DFT results

HfTmLiSe4 (space group P4122) was studied in r2SCAN+rVV10 (remark: 4f levels left out), where its calculated electronic band gap equals 1.6 eV.

Within r²SCAN, Co17Hf2 (space group R-3m) is found to have a largest atomic magnetic moment of 1.92 μ_B, a μ_0M of 1.42 T, an absolute spin polarisation at the Fermi level of 49 % and a FM stabilisation energy against the most favourable competing order of 98 meV per magnetic atom.

V2SnI6 (space group R3m) was studied in r2SCAN+rVV10, where its bulk elastic modulus equals 18 GPa.

SnAlInZnN4 (space group P21) was studied in G0W0 with spin-orbit coupling, where its calculated electronic band gap equals 2.2 eV.

BaMn3Co8Sn3Sb2 (space group P4/mmm) was studied in r²SCAN, where its bulk elastic modulus equals 94 GPa.

pyrite-type SnN2 was studied in HSE, where its calculated E_g^dir equals 2.66 eV.

Within r2SCAN+U, the TiFe2SrBa2O8 (1 0 0) surface (space group P4/mmm) is found to have a specific surface energy of 1.1 J m-2.

Within r²SCAN, AlBiO3 (space group Pmc21) is found to have a modulus of rigidity (G) of 69 GPa and an elastic modulus of 163 GPa.

Within HSEsol, Re2NiZn2TeO14 (space group P-31c) is found to have a ΔH_f of -1.3 eV atom⁻¹.

Within r²SCAN, Gd2GeO5 (space group P21/c) is found to have a modulus of rigidity (G) of 48 GPa and an elastic modulus of 126 GPa.

Within r²SCAN, Ag2Ge13O24 (space group P21/c) is found to have a net magnetization of 0.0 Bohr magnetons per atom.

Within r²SCAN, the (118) surface of TaNi4Be (space group I4/mmm) (no spin) is found to have a specific surface energy of 2.6 J m-2.